First-principles data

HSE06 on r²SCAN geometries run on low-density non-crystalline InGaZnO4 (mass density 5.53 g/cm³), Zn atom (bonded to 4 O; 3.45 Å from the defect) at an O vacancy (charge 0; the missing O was bonded to 2 In, 1 Ga and 1 Zn; nearest metals Ga at 1.4 Å, Zn at 1.6 Å, In at 2.5 Å, In at 2.9 Å and Ga at 3.1 Å) (remark: such values missed their lab check; a learned potential made the glass; the sign means little, as η is near 1) finished: nuclear quadrupole coupling constant C_Q of ⁶⁷Zn = 20.6 MHz
r²SCAN+rVV10 run on O3 on Si-CH3-terminated α-cristobalite SiO2(101) (4.9 Si-CH3 per nm²), undissociated, 0.61 molecules/nm² (remark: at best metastable, as a reacted form is lower in r2SCAN+rVV10) finished: E_def(surface) = 0.02 eV, deformation energy of the adsorbate = 0.00 eV, interaction energy (E_int) of the distorted fragments, adsorbate and surface = -0.26 eV, nonlocal dispersion component of E_ads = -0.17 eV, ΔE_ZPE on adsorption = 0.03 eV, largest harmonic wavenumber of the adsorbed species = 1228 cm⁻¹